PBE+D3 run on GaS, 2D slab finished: E_vac − E_VBM = 6.20 eV
BLYP+D3 run on InGaS₂, 2D slab, bilayer, 180° twist, S on top of In (remark: doubtful) finished: E_vac − E_VBM = 5.98 eV
r2SCAN+rVV10 run on InGaSe₂, 2D slab (remark: doubtful) finished: E_vac − E_VBM = 6.37 eV
PBE+D3(BJ) run on WSTe, sheet, two layers, turned 180°, S over W (remark: doubtful) finished: E_vac − E_VBM = 3.13 eV
HSE06@PBE run on CdInAlS₄, 2D slab (remark: doubtful) finished: E_vac − E_VBM = 5.87 eV
DFT-HSE06 run on BiSbSeTe₂, 2D slab, bilayer, 180° twist, Te on top of Sb (remark: doubtful) finished: E_vac − E_VBM = 4.98 eV
PBE+D3(BJ) run on MoSe₂, 2D slab, bilayer, parallel stacking, Se over Se finished: E_vac − E_VBM = 5.27 eV
PBE+D4 run on InGaSeTe, sheet, two layers, parallel, Se over Te (remark: doubtful) finished: E_vac − E_VBM = 4.89 eV